Simulation summary

- Hf₂Zr₂H₇O [No. 35], 1 + 1 superlattice: PBE mean distance from Hf to its 8 nearest neighbours 2.076 Å
- Hf₃Ta₃Ti₂ [No. 51], 2 + 2 superlattice: PBE mean distance from Hf to its 8 nearest neighbours 3.002 Å